Computed values

Compound & Symmetry & Case & Theory & Remark & ΔE vs. lowest-energy terrace site [eV] \\
\hline
Cu & Fm-3m & adsorbed atomic Se on the (111) surface, unreconstructed, with the A step (close-packed, with a square microfacet), on the vicinal (557) surface with terraces 12.4 Å wide, one Se per 7.6 Å of step, with Se at the step, bonded to 2 Cu of the step's edge, 2 Cu of the step's foot and 1 Cu of the terrace & RPBE on rescaled PBEsol geometries & not checked against measurements & -0.37 \\